Simulation summary

[MACE-MPA-0 (machine-learned potential)] In2PAs in P-4m2, uniaxial [100] strain of +2%: energy relative to the unstrained cell = 2.333 meV/atom, uniaxial stress, positive in tension = 1.320 GPa